First-principles data

formula	case	functional	remark	result
low-density a-InGaZnO4 (ρ = 5.53 g/cm³)	Ga atom (bonded to 4 O; 3.25 Å from the defect) at interstitial H (charge +1; as a hydroxyl; nearest metals Zn at 2.6 Å, In at 2.7 Å, In at 2.8 Å, Ga at 3.2 Å and Ga at 3.2 Å)	LAK on r2SCAN geometries	such values missed their lab check; a learned potential made the glass; includes a lasting rearrangement of the glass; the sign means little, as η is near 1	gallium-71 quadrupolar coupling C_Q -14.0 MHz
amorphous InGaO_x (In/Ga = 1/1)	Ga atom (bonded to 4 O; 3.60 Å from the defect) at an O vacancy holding one H (charge +1; as H on metal; the missing O was bonded to 2 In and 1 Ga; nearest metals Ga at 1.7 Å, In at 2.1 Å, In at 2.8 Å, Ga at 3.1 Å and Ga at 3.2 Å)	LAK on r2SCAN geometries	such values missed their lab check; a learned potential made the glass	gallium-71 quadrupolar coupling C_Q -19.5 MHz
Ga2O3 (amorphous)	Ga atom (bonded to 4 O; 2.95 Å from the defect) at an O vacancy holding one H (charge -1; as H on metal; the missing O was bonded to 3 Ga; nearest metals Ga at 1.7 Å, Ga at 1.8 Å, Ga at 2.5 Å, Ga at 3.0 Å and Ga at 3.7 Å)	r²SCAN	such values missed their lab check; a learned potential made the glass; metals trap two of the electrons, and in HSE06 such forms are almost never as stable as charge +1	gallium-71 quadrupolar coupling C_Q 33.0 MHz; electric-field-gradient (EFG) asymmetry η 0.87
amorphous phase of In-Ga-Zn-O with 1:3:2 cation stoichiometry	Ga atom (bonded to 5 O; to 4 O without the defect; 3.57 Å from the defect) at an O vacancy holding one H (charge -1; as H on metal; the missing O was bonded to 1 In, 1 Ga and 2 Zn; nearest metals Ga at 1.5 Å, Zn at 1.9 Å, Zn at 2.6 Å, In at 2.7 Å and Ga at 3.6 Å)	HSE06 on r2SCAN geometries	such values missed their lab check; a learned potential made the glass; it may ionize in a larger cell; metals trap two of the electrons, and in HSE06 such forms are almost never as stable as charge +1	gallium-71 quadrupolar coupling C_Q 12.9 MHz
amorphous In-Ga-Zn oxide (In:Ga:Zn = 1:3:6)	Ga atom (bonded to 4 O; to 5 O without the defect; 2.26 Å from the defect) at an O vacancy holding one H (charge +1; as H on metal; the missing O was bonded to 2 Ga and 2 Zn; nearest metals Ga at 1.8 Å, Ga at 2.3 Å, Zn at 2.3 Å, Zn at 2.5 Å and Zn at 3.2 Å)	LAK on r2SCAN geometries	such values missed their lab check; a learned potential made the glass	gallium-71 quadrupolar coupling C_Q 10.6 MHz
amorphous GaZnO_x (Ga/Zn = 1/1)	Ga atom (bonded to 4 O at 1.77 to 1.90 Å), sample 2, generated by quenching, no defect introduced	LAK on r2SCAN geometries	such values missed their lab check; a learned potential made the glass	gallium-71 quadrupolar coupling C_Q -16.9 MHz
amorphous phase of In-Ga-Zn-O with 2:1:1 cation stoichiometry	Ga atom (bonded to 4 O; 3.61 Å from the defect) at interstitial H (charge +1; as a hydroxyl; nearest metals Ga at 2.4 Å, In at 2.7 Å, In at 2.8 Å, Ga at 2.9 Å and Zn at 3.0 Å)	HSE06 on r2SCAN geometries	such values missed their lab check; a learned potential made the glass	gallium-71 quadrupolar coupling C_Q -19.6 MHz
amorphous GaZnO_x (Ga/Zn = 2/1)	Ga atom (bonded to 5 O at 1.90 to 1.99 Å), sample 1, generated by quenching, no defect introduced	r2SCAN with semicore states	such values missed their lab check; a learned potential made the glass	gallium-71 quadrupolar coupling C_Q -15.3 MHz
amorphous GaZnO_x (Ga/Zn = 5/1)	Ga atom (bonded to 4 O; 3.33 Å from the defect) at interstitial H (charge -1; as H on metal; nearest metals Ga at 1.6 Å, Ga at 2.1 Å, Ga at 3.0 Å, Ga at 3.1 Å and Zn at 3.3 Å)	HSE06 on r2SCAN geometries	such values missed their lab check; a learned potential made the glass; usually not the lowest form at this charge; includes a lasting rearrangement of the glass	gallium-71 quadrupolar coupling C_Q -15.9 MHz
amorphous phase of In-Ga-Zn-O with 1:4:1 cation stoichiometry	Ga atom (bonded to 4 O; 2.60 Å from the defect) at interstitial H (charge +1; as a hydroxyl; nearest metals Ga at 2.4 Å, Ga at 2.5 Å, Ga at 2.6 Å, Ga at 2.6 Å and In at 2.7 Å)	HSE06 on r2SCAN geometries	such values missed their lab check; a learned potential made the glass	gallium-71 quadrupolar coupling C_Q 19.9 MHz
amorphous phase of In-Ga-Zn-O with 1:2:1 cation stoichiometry	Ga atom (bonded to 4 O; 3.89 Å from the defect) at an O vacancy holding two H (charge +2; as one H on metal and a hydroxyl; the missing O was bonded to 1 Ga and 3 Zn; nearest metals Zn at 1.8 Å, Zn at 1.9 Å, Zn at 2.1 Å, Ga at 2.4 Å and In at 3.4 Å)	HSE06 on r2SCAN geometries	such values missed their lab check; a learned potential made the glass	gallium-71 quadrupolar coupling C_Q 13.6 MHz
amorphous InGaO_x (In/Ga = 1/5)	Ga atom (bonded to 4 O at 1.81 to 1.87 Å), sample 2, generated by quenching, no defect introduced	r²SCAN	such values missed their lab check; a learned potential made the glass	gallium-71 quadrupolar coupling C_Q 22.1 MHz; electric-field-gradient (EFG) asymmetry η 0.65
amorphous In-Ga-Zn oxide (In:Ga:Zn = 1:1:4)	Ga atom (with a share of the trapped electrons; neighbours O at 1.88, 1.90 and 1.92 Å; nearest metal In at 2.58 Å; 1.55 Å from the defect) at an O vacancy holding one H (charge -1; as H on metal; the missing O was bonded to 1 In and 3 Zn; nearest metals Ga at 1.5 Å, In at 1.8 Å, Zn at 2.5 Å, Zn at 2.6 Å and Zn at 3.3 Å)	r²SCAN	such values missed their lab check; a learned potential made the glass; metals trap two of the electrons, and in HSE06 such forms are almost never as stable as charge +1	gallium-71 quadrupolar coupling C_Q -21.9 MHz; electric-field-gradient (EFG) asymmetry η 0.71
amorphous phase of In-Ga-Zn-O with 2:2:1 cation stoichiometry	Ga atom (bonded to 4 O at 1.85 to 1.90 Å) (the higher in coupling of 2 such), sample 7, generated by quenching, no defect introduced	r²SCAN	such values missed their lab check; a learned potential made the glass	gallium-71 quadrupolar coupling C_Q 13.6 MHz; electric-field-gradient (EFG) asymmetry η 0.32